Compound & Symmetry & Case & Theory & CBM depth below vacuum [eV] \\
\hline
IrInO4 & P21/c & (001) surface, 5.2 Å film & DFT-PBEsol & 5.7 \\